First-principles data

| Crystal | Symmetry | Case | Theory | Remark | Result |
|---|---|---|---|---|---|
| Ni$_8$GeSi$_7$ | P$\bar{1}$ | Be$_\text{i}$ center | r²SCAN | sensitive to the k-mesh | E$_b$ of one added Be atom -0.89 eV |
| Ni$_2$GeSi | P2$_1$/m | Be$_\text{i}$ center | r²SCAN | sensitive to the k-mesh | E$_b$ of one added Be atom -0.82 eV |
| CaLu$_2$O$_4$ | Pnma | Be$_\text{i}$ center | r²SCAN | - | E$_b$ of one added Be atom -2.72 eV; volume change on inserting one Be atom -2.0 Å^3; total magnetic moment of the cell with one extra Be atom relative to the pristine cell 2 μB |
| Sc$_2$NiAl$_8$ | P4/mmm | Be$_\text{i}$ center | r²SCAN | - | E$_b$ of one added Be atom -1.26 eV; volume change on inserting one Be atom 3.3 Å^3; total magnetic moment of the cell with one extra Be atom relative to the pristine cell 0.00 μB |
| FeCo$_7$ | Fm$\bar{3}$m | Be$_\text{i}$ center | r²SCAN | - | E$_b$ of one added Be atom -2.46 eV; volume change on inserting one Be atom 8.1 Å^3; total magnetic moment of the cell with one extra Be atom relative to the pristine cell -0.97 μB |
| Ba2Nb5O9 | P4/mmm | interstitial Be | r²SCAN | - | E$_b$ of one added Be atom -2.38 eV; volume change on inserting one Be atom 8.8 Å^3; total magnetic moment of the cell with one extra Be atom relative to the pristine cell 0.00 μB |
| Pt$_{13}$B$_2$ | P$\bar{1}$ | Be$_\text{i}$ center | r²SCAN | - | E$_b$ of one added Be atom 1.09 eV; volume change on inserting one Be atom 8.5 Å^3; total magnetic moment of the cell with one extra Be atom relative to the pristine cell 0.00 μB |
| Sc$_6$Sb$_5$Te | C2/m | Be$_\text{i}$ center | r2SCAN+rVV10 | sensitive to the k-mesh | E$_b$ of one added Be atom -1.31 eV |
| Ti$_2$V$_2$C$_3$ | C2/m | Be$_\text{i}$ center | r²SCAN | - | E$_b$ of one added Be atom -1.76 eV; volume change on inserting one Be atom 4.9 Å^3; total magnetic moment of the cell with one extra Be atom relative to the pristine cell 0.00 μB |
| MnNi$_4$ | I4/m | Be$_\text{i}$ center | r²SCAN | - | E$_b$ of one added Be atom -1.53 eV; volume change on inserting one Be atom 10.7 Å^3; total magnetic moment of the cell with one extra Be atom relative to the pristine cell -1.06 μB |
| Ca2Hf7O16 | R-3 | interstitial Be | r²SCAN | - | E$_b$ of one added Be atom -1.95 eV; volume change on inserting one Be atom 3.7 Å^3; total magnetic moment of the cell with one extra Be atom relative to the pristine cell 0.00 μB |
| EuNiIn$_5$ | P4/mmm | Be$_\text{i}$ center | r²SCAN | - | E$_b$ of one added Be atom -1.00 eV; volume change on inserting one Be atom 14.3 Å^3; total magnetic moment of the cell with one extra Be atom relative to the pristine cell 0.00 μB |
| Gd$_3$Y$_5$O$_{12}$ | P1 | Be$_\text{i}$ center | r²SCAN | with the framework broken | E$_b$ of one added Be atom -2.01 eV |
| Hf$_2$TiN | Immm | Be$_\text{i}$ center | r²SCAN | - | E$_b$ of one added Be atom -1.58 eV; volume change on inserting one Be atom 9.2 Å^3; total magnetic moment of the cell with one extra Be atom relative to the pristine cell 0.00 μB |
| Fe$_4$AlSi$_3$ | P4/mmm | Be$_\text{i}$ center | r²SCAN | - | E$_b$ of one added Be atom -4.55 eV; volume change on inserting one Be atom 12.6 Å^3; total magnetic moment of the cell with one extra Be atom relative to the pristine cell 0.00 μB |
| Zr$_6$O$_2$N | Pnnm | Be$_\text{i}$ center | r²SCAN | - | E$_b$ of one added Be atom -1.38 eV; volume change on inserting one Be atom 10.1 Å^3; total magnetic moment of the cell with one extra Be atom relative to the pristine cell 0.00 μB |
| Zr3NbC4 | R-3m | interstitial Be | r²SCAN | - | E$_b$ of one added Be atom -2.04 eV; volume change on inserting one Be atom 9.5 Å^3; total magnetic moment of the cell with one extra Be atom relative to the pristine cell 0.00 μB |
| TiGeSi | C2/c | interstitial Be | r²SCAN | - | E$_b$ of one added Be atom -1.04 eV; volume change on inserting one Be atom 10.3 Å^3; total magnetic moment of the cell with one extra Be atom relative to the pristine cell 0.00 μB |
| Ba$_4$AlSi$_3$ | Pmm2 | Be$_\text{i}$ center | r²SCAN | - | E$_b$ of one added Be atom -1.31 eV; volume change on inserting one Be atom 7.0 Å^3; total magnetic moment of the cell with one extra Be atom relative to the pristine cell -5.13 μB |
| Ti$_2$Ge$_3$Si | C222$_1$ | Be$_\text{i}$ center | r²SCAN | - | E$_b$ of one added Be atom -1.20 eV; volume change on inserting one Be atom 10.8 Å^3; total magnetic moment of the cell with one extra Be atom relative to the pristine cell 0.00 μB |
| Co28Al | I-43m | interstitial Be | r²SCAN | - | E$_b$ of one added Be atom -1.32 eV; volume change on inserting one Be atom 8.5 Å^3; total magnetic moment of the cell with one extra Be atom relative to the pristine cell -0.95 μB |
| W$_2$N$_3$ | Cm | Be$_\text{i}$ center | r²SCAN | - | E$_b$ of one added Be atom 0.57 eV; volume change on inserting one Be atom 3.7 Å^3; total magnetic moment of the cell with one extra Be atom relative to the pristine cell 1.48 μB |
| HfAs$_2$ | Pnma | Be$_\text{i}$ center | r²SCAN | - | E$_b$ of one added Be atom -1.48 eV; volume change on inserting one Be atom 10.5 Å^3; total magnetic moment of the cell with one extra Be atom relative to the pristine cell 0.00 μB |
| YHfN$_2$ | R$\bar{3}$m | Be$_\text{i}$ center | r²SCAN | - | E$_b$ of one added Be atom -4.43 eV; volume change on inserting one Be atom 8.5 Å^3; total magnetic moment of the cell with one extra Be atom relative to the pristine cell 0.00 μB |
| HfTiC$_2$ | R$\bar{3}$m | Be$_\text{i}$ center | r²SCAN | - | E$_b$ of one added Be atom -1.61 eV; volume change on inserting one Be atom 7.8 Å^3; total magnetic moment of the cell with one extra Be atom relative to the pristine cell 0.00 μB |
| alpha-Nb$_2$C | Pnma | Be$_\text{i}$ center | r²SCAN | - | E$_b$ of one added Be atom -1.17 eV; volume change on inserting one Be atom 7.9 Å^3; total magnetic moment of the cell with one extra Be atom relative to the pristine cell 0.00 μB |
| monoclinic Co$_4$Al$_{13}$ | C2/m | Be$_\text{i}$ center | r²SCAN | - | E$_b$ of one added Be atom -1.09 eV; volume change on inserting one Be atom 5.1 Å^3; total magnetic moment of the cell with one extra Be atom relative to the pristine cell 0.00 μB |
| Ni$_7$B$_3$ | P6$_3$mc | Be$_\text{i}$ center | r²SCAN | with one B atom pushed out of its site, with the framework broken | E$_b$ of one added Be atom -0.87 eV |
| Sr$_8$Al$_7$ | P2$_1$3 | Be$_\text{i}$ center | r²SCAN | - | E$_b$ of one added Be atom -0.99 eV; volume change on inserting one Be atom 2.9 Å^3; total magnetic moment of the cell with one extra Be atom relative to the pristine cell -1.72 μB |
| Ti$_4$N$_5$ | I4/m | Be$_\text{i}$ center | r²SCAN | - | E$_b$ of one added Be atom 2.04 eV; volume change on inserting one Be atom -0.6 Å^3; total magnetic moment of the cell with one extra Be atom relative to the pristine cell 0.00 μB |
| Hf7SiO16 | P1 | interstitial Be | r²SCAN | with the framework broken | E$_b$ of one added Be atom -1.64 eV |
| Ni$_4$GeSi$_3$ | P2$_1$/m | Be$_\text{i}$ center | r²SCAN | - | E$_b$ of one added Be atom -0.79 eV; volume change on inserting one Be atom 8.1 Å^3; total magnetic moment of the cell with one extra Be atom relative to the pristine cell 0.00 μB |